{"formula": "tetragonal Y2Pt3GaSn4", "sg": "P-4m2", "xc": "r2SCAN", "main component Vzz of the EFG tensor at Y [×10²¹ V/m²]": 4.69, "electric field gradient asymmetry η at the yttrium nucleus": 0.04, "main component Vzz of the EFG tensor at Ga [×10²¹ V/m²]": -5.56, "electric field gradient asymmetry η at the gallium nucleus": 0.00, "absolute value of eQV_zz/h at the gallium nucleus [MHz]": 23.0, "highest pure quadrupole resonance frequency of gallium [MHz]": 11.5}
{"formula": "ScHf2N3", "sg": "P-3m1", "xc": "r2SCAN", "main component Vzz of the EFG tensor at Sc [×10²¹ V/m²]": 0.11, "electric field gradient asymmetry η at the scandium nucleus": 0.00, "absolute value of eQV_zz/h at the scandium nucleus [MHz]": 0.591, "highest pure quadrupole resonance frequency of scandium [MHz]": 0.127, "main component Vzz of the EFG tensor at Hf [×10²¹ V/m²]": 0.03}
{"formula": "Mn2GaAl", "sg": "P4/mmm", "xc": "r2SCAN", "main component Vzz of the EFG tensor at Mn [×10²¹ V/m²]": 5.18, "electric field gradient asymmetry η at the manganese nucleus": 0.28, "absolute value of eQV_zz/h at the manganese nucleus [MHz]": 41.3, "highest pure quadrupole resonance frequency of manganese [MHz]": 12.2, "main component Vzz of the EFG tensor at Ga [×10²¹ V/m²]": -2.22, "electric field gradient asymmetry η at the gallium nucleus": 0.00}
{"formula": "rhombohedral LuSc(BO3)2", "sg": "R-3", "xc": "r2SCAN", "main component Vzz of the EFG tensor at O [×10²¹ V/m²]": -5.68, "electric field gradient asymmetry η at the oxygen nucleus": 0.90, "absolute value of eQV_zz/h at the oxygen nucleus [MHz]": 3.52, "highest pure quadrupole resonance frequency of oxygen [MHz]": 0.945}
{"formula": "hexagonal Ta4InSnC2", "sg": "P-6m2", "xc": "r2SCAN", "main component Vzz of the EFG tensor at In [×10²¹ V/m²]": -20.0, "electric field gradient asymmetry η at the indium nucleus": 0.00, "absolute value of eQV_zz/h at the indium nucleus [MHz]": 373, "highest pure quadrupole resonance frequency of indium [MHz]": 62.1, "main component Vzz of the EFG tensor at Sn [×10²¹ V/m²]": -22.0, "electric field gradient asymmetry η at the tin nucleus": 0.00}
{"formula": "Zn2Ga3", "sg": "C2/m", "xc": "r2SCAN", "main component Vzz of the EFG tensor at Zn [×10²¹ V/m²]": 2.60, "electric field gradient asymmetry η at the zinc nucleus": 0.93, "absolute value of eQV_zz/h at the zinc nucleus [MHz]": 7.66, "highest pure quadrupole resonance frequency of zinc [MHz]": 2.05}
{"formula": "C40 niobium disilicide", "xc": "r2SCAN", "main component Vzz of the EFG tensor at Nb [×10²¹ V/m²]": 2.58, "electric field gradient asymmetry η at the niobium nucleus": 0.92, "absolute value of eQV_zz/h at the niobium nucleus [MHz]": 20.0, "highest pure quadrupole resonance frequency of niobium [MHz]": 3.08, "main component Vzz of the EFG tensor at Si [×10²¹ V/m²]": -2.59, "electric field gradient asymmetry η at the silicon nucleus": 0.53}
{"formula": "monoclinic C10H8CoN2S2", "sg": "C2/c", "xc": "r2SCAN+rVV10", "main component Vzz of the EFG tensor at N [×10²¹ V/m²]": -5.25, "electric field gradient asymmetry η at the nitrogen nucleus": 0.18, "absolute value of eQV_zz/h at the nitrogen nucleus [MHz]": 2.60, "highest pure quadrupole resonance frequency of nitrogen [MHz]": 2.06, "main component Vzz of the EFG tensor at Co [×10²¹ V/m²]": 3.96, "electric field gradient asymmetry η at the cobalt nucleus": 0.72}
{"formula": "NaNpMo2O8", "sg": "I-4", "xc": "r2SCAN+U", "main component Vzz of the EFG tensor at Na [×10²¹ V/m²]": -0.30, "electric field gradient asymmetry η at the sodium nucleus": 0.27, "absolute value of eQV_zz/h at the sodium nucleus [MHz]": 0.757, "highest pure quadrupole resonance frequency of sodium [MHz]": 0.383}
{"formula": "CoC4N6", "sg": "Pnnm", "xc": "r2SCAN", "main component Vzz of the EFG tensor at Co [×10²¹ V/m²]": 12.7, "electric field gradient asymmetry η at the cobalt nucleus": 0.81, "absolute value of eQV_zz/h at the cobalt nucleus [MHz]": 129, "highest pure quadrupole resonance frequency of cobalt [MHz]": 25.7, "main component Vzz of the EFG tensor at C [×10²¹ V/m²]": -2.43, "electric field gradient asymmetry η at the carbon nucleus": 0.05}
{"formula": "monoclinic Na3Pb2TaSe6", "sg": "C2/m", "xc": "r2SCAN+rVV10", "main component Vzz of the EFG tensor at Pb [×10²¹ V/m²]": 2.26, "electric field gradient asymmetry η at the lead nucleus": 0.40, "main component Vzz of the EFG tensor at Ta [×10²¹ V/m²]": -4.89, "electric field gradient asymmetry η at the tantalum nucleus": 0.04, "absolute value of eQV_zz/h at the tantalum nucleus [MHz]": 375, "highest pure quadrupole resonance frequency of tantalum [MHz]": 80.3}
{"formula": "triclinic vanadium fluorophosphate", "sg": "P-1", "xc": "r2SCAN+U", "main component Vzz of the EFG tensor at P [×10²¹ V/m²]": 1.48, "electric field gradient asymmetry η at the phosphorus nucleus": 0.62, "main component Vzz of the EFG tensor at F [×10²¹ V/m²]": -4.03, "electric field gradient asymmetry η at the fluorine nucleus": 0.48}
{"formula": "cubic CaGeF6", "sg": "Fm-3m", "xc": "r2SCAN", "main component Vzz of the EFG tensor at Ca [×10²¹ V/m²]": 0.00, "main component Vzz of the EFG tensor at Ge [×10²¹ V/m²]": 0.00, "main component Vzz of the EFG tensor at F [×10²¹ V/m²]": 14.6, "electric field gradient asymmetry η at the fluorine nucleus": 0.00}
{"formula": "orthorhombic CrRu3", "sg": "Pmm2", "xc": "r2SCAN", "main component Vzz of the EFG tensor at Cr [×10²¹ V/m²]": -0.94, "electric field gradient asymmetry η at the chromium nucleus": 0.82, "absolute value of eQV_zz/h at the chromium nucleus [MHz]": 3.42, "highest pure quadrupole resonance frequency of chromium [MHz]": 1.89}
{"formula": "monoclinic Ti2TaPd8", "sg": "C2/m", "xc": "r2SCAN", "main component Vzz of the EFG tensor at Ti [×10²¹ V/m²]": -0.28, "electric field gradient asymmetry η at the titanium nucleus": 0.77, "absolute value of eQV_zz/h at the titanium nucleus [MHz]": 1.69, "highest pure quadrupole resonance frequency of titanium [MHz]": 0.340, "main component Vzz of the EFG tensor at Ta [×10²¹ V/m²]": -7.29, "electric field gradient asymmetry η at the tantalum nucleus": 0.84}
{"formula": "cubic ZnRh2Te4", "sg": "Fd-3m", "xc": "r2SCAN+rVV10", "main component Vzz of the EFG tensor at Zn [×10²¹ V/m²]": 0.00, "main component Vzz of the EFG tensor at Rh [×10²¹ V/m²]": -5.48, "electric field gradient asymmetry η at the rhodium nucleus": 0.00, "main component Vzz of the EFG tensor at Te [×10²¹ V/m²]": 8.20, "electric field gradient asymmetry η at the tellurium nucleus": 0.00}